At the r2SCAN+rVV10 level, the etch step (*Ge)2(*GeH)Ge(NH2) + HCl(g) → (*Ge)2GeCl(NH2) + *GeH2 (HCl breaking the Ge-Ge dimer bond) on hydrogen-passivated Ge(100)-2×1 surface with one hydrogen atom on each dimer atom (A_cell = 1.28 nm²) (remark: a proton is already shared or passed in the adsorbed state) shows a zero-point correction to the activation barrier (from the adsorbed state) of -0.21 eV and a zero-point correction to the adsorption energy before reaction of 0.18 eV.
At the DD-PBE0 on HSE06 geometries level, the complex formed by a Be dopant on an Al site and a H interstitial (Be_Al–H_i) in wurtzite aluminum nitride (P63mc) (charge -1, spin 1/2, about Cs symmetry, nucleus: Al with 4 N at 1.87 to 1.90 Å, 4.0 Å from the atom with the most spin) (remark: this charge is never the stable one; the isotropic part lacks core polarization) shows an isotropic ²⁷Al hyperfine coupling a of 24.0 MHz and an axial ²⁷Al hyperfine coupling b (A∥ = a + 2b) of 2.35 MHz.
According to r2SCAN+rVV10, the band of the skeletal bend at C bonded to O, two Ru and W (mixed with the skeletal bend at C bonded to O and W; skeletal bend at W bonded to five C and four Ru; the highest in wavenumber of 3 such; one mode per cell) at the reacting site before the step W(CO)5* → W(CO)4* + CO* (earlier: W(CO)6 dissociates at its bond to CO) on Ru(0001) with no preadsorbed species (1.0 nm² per periodic cell) (remark: such values missed their lab check in r2SCAN+rVV10) has a harmonic wavenumber of 528 cm-1.
According to DD-RSH-CAM, interstitial F in B-Nb2O5 (C2/c) (remark: a lower state may be missing; a charge may not be stable; the guest may have taken a host atom's site; a further charge may be stable; this method missed its lab check) has a highest stable charge of 4 e.
According to LAK on r2SCAN geometries, an In atom (bonded to 5 O and 1 H; to 5 O without the defect; 1.88 Å from the defect) at an O vacancy holding two H (charge 0; as two H on metals; the missing O was bonded to 1 In and 2 Ga; nearest metals Ga at 2.0 Å, Ga at 2.1 Å, In at 2.4 Å, In at 2.9 Å and Ga at 3.6 Å) in amorphous InGaO_x (In/Ga = 2/1) (remark: such values missed their lab check, which had only other elements; a learned potential made the glass; the sign means little, as η is near 1) has a quadrupole coupling C_Q of ¹¹⁵In of 193 MHz.
At the ωB97M-V/SMD//B3LYP-D4 level, the transition state of the second step of aqueous silicon–nitrogen bond cleavage by HF2⁻ in the silicon nitride model compound Si(NH2)3–NH2 (1 further explicit water, etchant at 1 mol/L, associative path; at this point: Si-N breaks) shows a Si-N Wiberg bond order (bond to the leaving group) of 0.13, an intrinsic atomic orbital charge on the central Si of 1.82 e and an intrinsic atomic orbital charge on the leaving N of -0.85 e.
According to rev-vdW-DF2, Ti in place of one Ta atom 3.7 Å below the N-terminated ε-TaN(10-11) surface has a height of Ti above the clean surface's top atoms of -3.71 Å, a displacement of Ti from the lattice site of 0.01 Å, a distance from Ti to the nearest N of 2.14 Å, a distance from Ti to the nearest Ta of 2.90 Å, a Bader charge of Ti of 1.63 e and a largest displacement of a host atom of 0.05 Å.
At the B3LYP-D4/C-PCM level, the first transition state in the aqueous oxidation of the Si-Ge bond of SiH3-GeH3 (a cluster model of SiGe) by H2O2 with NH3 (3 further explicit waters, etchant at 1 mol/L, its parts already together, multistep oxidation; at this point: Si-O forms) shows a Si-Ge distance (bond to the leaving group) of 2.393 Å, a magnitude of the imaginary frequency of 81 cm-1, a Si-O distance (forming bond) of 2.319 Å and an angle between the forming bond and the bond to the leaving group of 80 degrees.
At the r2SCAN level, substitutional Ge on the Ru site at the Σ3 (111)[1-10] symmetric tilt grain boundary of CsCl-type RuAl (one impurity atom per 0.62 nm²) (remark: not checked against measurements; may depend strongly on the coverage; the fracture surfaces are metastable) shows a Rice-Wang change in the work of separation per solute atom (negative if embrittling) (solute at its most stable site on either fracture surface) of -2.19 eV, a change in the work of separation per area (solute at its most stable site on either fracture surface) of -0.57 J/m² and a free-surface segregation energy from a substitutional site in bulk RuAl (negative if bound) (solute at its most stable site on either fracture surface) of -3.12 eV.
According to HSE06, carbon on the oxygen site with added hydrogen near the interface of a-HfO2 on a-InGaZnO4 (at a depth of 3.1 Å in amorphous InGaZnO4 from interface 1) (remark: one site in one model; a metastable level; the glass itself may hold the carrier; the passivant doesn't stay bonded at the defect; includes a wider rearrangement of the stack; its depth differs with its charge; this method missed its lab check) has a transition level above valence band of amorphous InGaZnO4 (+4/+3) of 2.38 eV and a transition level above valence band of amorphous InGaZnO4 (0/-1) of 2.16 eV.
At the r2SCAN level, the complex formed by a Si dopant on an Y site and a H interstitial (Si_Y–H_i) in cubic yttria (Ia-3) (charge 0, C3 symmetry, local vibrational mode: the 3rd highest of 4, 2-fold degenerate) (remark: its lab check passed, but had no case like this; the structure may be metastable in r2SCAN) shows a harmonic wavenumber of 797 cm-1 and a harmonic wavenumber (³⁰Si in place of ²⁸Si at the defect's Si) of 785 cm-1.
According to HSE06, V_Ga close to the interface of Al2O3 on the Ga-terminated (001) face of GaAs (at 0.1 Å into GaAs off interface 1, the cation-terminated GaAs (001) upper face bordering Al2O3, with bonds to 2 As and 3 O) (remark: one site in one model; includes a wider rearrangement of the stack; the defect moves or rebonds away from this site; not converged with the cell's size; this method missed its lab check) has an effective correlation energy U (charge 0) of -0.46 eV.